{"compound": "the gas-phase ligand exchange TaF5 + BCl3 → TaClF4 + BCl2F", "method": "PBE0-D3(BJ)//ωB97X-D3(BJ)", "remark": "not checked against measurements", "enthalpy of the singlet transition state for step 2 of 2 relative to the separated reactants at 298 K [kJ mol⁻¹]": -24.8}